Computed values

| crystal | system | theory | remark | result |
|---|---|---|---|---|
| an adlayer of AlCl on Rh(100) | 1.16 nm² cell | rev-vdW-DF2 | the surface itself rearranges | Φ(θ = 12.9 nm⁻²) 5.50 eV; average Bader charge per adsorbate at a coverage of 12.9 nm⁻² 1.23 e |
| a-InZnO (In:Zn = 1:3) | Zn atom (bonded to 4 O at 1.94 to 2.19 Å), sample 5, generated by quenching, no defect introduced | HSE06 on r2SCAN geometries | such values missed their lab check; a learned potential made the glass | ⁶⁷Zn quadrupolar coupling constant C_Q 36.7 MHz |